First-principles data

Zn7S2Se3Te2 (R3m) | AM05 (remark: doubtful: it includes the strain energy of another functional's geometry) | formation energy: -0.58 eV per atom